| compound | case | method | remark | result |
|---|---|---|---|---|
| single layer of WSe2 | one impact of a neutral 5 eV H atom, normal incidence, impact line 0.51 Å from a top Se atom and 1.48 Å from a W atom 1.7 Å below the top, slab at 0 K, at peak force on the projectile | r²SCAN+rVV10 on r²SCAN geometries | not checked against measurements; one trajectory, not a mean | potential energy (relative to the slab at rest and the projectile far away) 3.60 eV |
| GaAs(110) with Ga-OH and As-H surface groups, one on each top Ga and As atom | reaction O-H* + AlMe3 → O-AlMe2* + CH4 (first ligand exchange), 1.35 nm² surface cell | rev-vdW-DF2//r²SCAN+rVV10 | r2SCAN+rVV10 missed its lab check on barriers | activation barrier (from the adsorbed state) 0.75 eV; transition-state energy (relative to the separated reactants) -0.64 eV; reverse barrier (from the adsorbed products) 2.04 eV |